First-principles data

PBE+D3(BJ) predicts that chalcostibite copper antimony disulfide (+0.8% biaxial strain in the (001) plane) has a calculated energy gap of 0.64 eV. Measurements on CuSbS2 (Pnma) find a band gap of 1.5 eV (direct, p-type).
DFT-r2SCAN predicts that Ti2W2IrCu3 (I4mm) has a calculated energy gap of 0.00 eV.